HSE06 predicts that a (010) slab of orthorhombic SnB4S7 [No. 31] (Sn termination above B2S2, from the bulk band edges) has an electron affinity of 2.09 eV.
DD-RSH-CAM predicts that a tellurium vacancy in cubic copper tantalum telluride [No. 215] has a transition level above valence band (+1/0) of 0.35 eV, a transition level below conduction band (+1/0) of 1.50 eV, a transition level above valence band (0/-1) of 1.69 eV and a transition level below conduction band (0/-1) of 0.16 eV.
r²SCAN+rVV10 with HSE06 band edges gives a terbium-for-silver substitution in monoclinic Ga2Ag2Te3Se [No. 5] (remark: further charges may be stable) a zero phonon line (hole capture at charge 0) of 0.94 eV, a relaxation energy (hole capture at charge 0) of 0.22 eV, a mean phonon energy (hole capture at charge 0) of 13 meV, a lower bound on the Huang Rhys factor (hole capture at charge 0) of 16.4, a classical barrier to nonradiative capture (hole capture at charge 0) of 0.60 eV and an emission peak if radiative (hole capture at charge 0) of 0.72 eV.
r²SCAN+U gives a (132) slab of monoclinic VTi2O5 [No. 15] (VTi2O5 termination above VTi2O5) a tensile surface stress averaged over directions of -0.7 N/m.
HSE06 gives hydrogen in an interstitial position in monoclinic Li6HoB3O9 [No. 14] (remark: 4f levels left out) a transition level above valence band (+1/-1) of 3.69 eV and a transition level below conduction band (+1/-1) of 2.90 eV.
PBE0 gives the complex formed by a carbon-for-oxygen substitution and an indium-for-gallium substitution in β-gallia (remark: C_O–In_Ga(+4) may not be converged) a binding energy (positive if they attract) (C_O(+4) + In_Ga(0) → C_O–In_Ga(+4)) of -0.46 eV.
DD-RSH-CAM gives a tellurium vacancy in rhombohedral Te4O9 [No. 148] (Wyckoff site 18f, x = 0.02, y = 0.28, z = 0.58) (remark: further charges may be stable) a transition level above valence band (0/-2) of 2.67 eV, a transition level below conduction band (0/-2) of 1.78 eV, a transition level above valence band (-2/-4) of 2.84 eV and a transition level below conduction band (-2/-4) of 1.61 eV.
PBE0 predicts that the complex formed by a carbon-for-oxygen substitution and a zirconium-for-aluminum substitution in α-aluminium oxide [No. 167] (remark: C_O–Zr_Al(+7) has rearranged away from the named sites; C_O–Zr_Al(+7) may not be converged; C_O–Zr_Al(+5) may not be converged; the host may rearrange around C_O–Zr_Al(+5); the host may rearrange around C_O–Zr_Al(+7)) has a transition level above valence band (+7/+5) of 0.81 eV.